Calculated properties

r²SCAN+rVV10//rev-vdW-DF2 gives the reaction Ru(MeCp)* → Ru(cyclo[C(CH2)CHCHCHCH])* + H* on Ru(0001) (remark: the same calculation in rev-vdW-DF2 missed its lab check) an activation energy from the adsorbed reactant of 0.75 eV.
rev-vdW-DF2 predicts that the reaction Ti(C2H5)CpCl2* → TiCpCl2* + C2H5* on Al-terminated γ-TiAl(110) (remark: this method missed its lab check; the program warned about an electronic state; the barrier may be far too high, as the path may not begin at the reactant's lowest pose) has an activation energy from the adsorbed reactant of 1.26 eV.